Calculated properties

| compound | symmetry | functional | result |
|---|---|---|---|
| Y2Sc2Si2N | I4/mmm | r2SCAN | bulk modulus 101 GPa |
| YSb4Te7 | P-3m1 | r2SCAN+rVV10 | absorption of a small sphere in water (400 to 700 nm) 9.2 μm²/μm³; absorption of a small sphere in water (700 to 1350 nm) 2.3 μm²/μm³ |
| Ca2Au9Ga3 | C222 | r2SCAN | mean Bader charge (Ca) 1.47 e; mean Bader charge (Au) -0.53 e; mean Bader charge (Ga) 0.61 e |
| Y2Zn17 | R-3m | r2SCAN | electrons per atom (filled shells, Y 4d) 3.1; band centre from the Fermi level (filled shells, Y 4d) -2.12 eV; electrons per atom (filled shells, Zn 3d) 10; band centre from the Fermi level (filled shells, Zn 3d) -7.79 eV |
| PbTiO3 | R-3 | r2SCAN | calculated band gap 2.47 eV |
| struvite-type TlMgAsO4·6H2O | - | r2SCAN + spin-orbit coupling | valence spin splitting 2 meV; conduction spin splitting 12 meV; conduction spin splitting coefficient α 0.16 eV Å |
| TiIrP | Pnma | HSE06 | calculated band gap 0.00 eV |
| InSn2 | I4/mmm | r2SCAN | interband ε2 (3 eV) 7.3; interband ε2 (5 eV) 1.3 |
| KHPo | Pm | r2SCAN+rVV10 | resistivity times mean free path along worst axis 186 ×10⁻¹⁶ Ω m² |
| ZrCoBi | F-43m | r2SCAN | gap slope with pressure 5.6 meV/GPa; calculated gap slope with log volume -0.73 eV; calculated least direct gap slope with log volume -2.54 eV; hydrostatic bulk modulus 131 GPa |
| CmZnAl3 | I4mm | r2SCAN | electrons per atom (filled shells, Al 3p) 2.3; band centre from the Fermi level (filled shells, Al 3p) -3.64 eV |
| EuHfO3Cl | C2/m | r2SCAN | site moments (Eu) 5.94 μB; site moments (Cl) -0.04 μB |